At the HSE level, orthorhombic C7H8O3S (P2_12_12_1) shows a theoretical energy band gap of 4.52 eV.

According to HSE, monoclinic CaMgMnO4F (C2/c) has a theoretical energy band gap of 3.50 eV.

According to HSE, Eu(BF4)Cl (Pmn21) has a theoretical energy band gap of 4.82 eV.

At the r²SCAN level, orthorhombic Rh6IrPt5 (Immm) shows a theoretical energy band gap of 0.00 eV.

According to HSE, BaCuAsS4 (I-4) has a theoretical energy band gap of 2.07 eV.

At the HSE level, rhombohedral LiDySe2 (R-3m) (remark: 4f levels left out) shows a theoretical energy band gap of 2.35 eV.

At the HSE level, triclinic Fe2OsCl8 (P1) shows a theoretical energy band gap of 1.23 eV.

According to r²SCAN, rhombohedral Fe4Co (R-3m) has a theoretical energy band gap of 0.00 eV.

According to r²SCAN, trigonal Ga7Al2 (P-31m) has a theoretical energy band gap of 0.00 eV.

According to HSE, trigonal RbCaBiI6 (P312) has a theoretical energy band gap of 3.57 eV.

According to r²SCAN, rhombohedral Hf3NbV8 (R3m) has a theoretical energy band gap of 0.00 eV.

According to HSE, cubic ZnMnCr4S8 (F-43m) has a theoretical energy band gap of 1.85 eV.

According to HSE, orthorhombic BiAsS3 (Pnma) has a theoretical energy band gap of 1.41 eV.

At the HSE level, RbTl2MoBr8 (P2/m) shows a theoretical energy band gap of 0.49 eV.

According to r²SCAN, orthorhombic Fe3Ni3Al2 (Pmmm) has a theoretical energy band gap of 0.00 eV.

According to HSE, tetragonal V2Rh9Ir (P4/mmm) has a theoretical energy band gap of 0.00 eV.